DFT results

When a (001)-oriented BaHfN2 surface (P4/nmm) (outermost layer Ba, subsurface N) is calculated with r²SCAN, the outward shift δz of outer Ba atoms with respect to mid-slab is 0.05 Å.
We ran r2SCAN+rVV10 with HSE06 band edges on the V_Se defect in Mg2P2Se6 (R-3) (at the allowed chemical potentials that minimize its formation energy) (remark: further charges may be stable) and found that its formation energy with the Fermi level at midgap is 1.01 eV.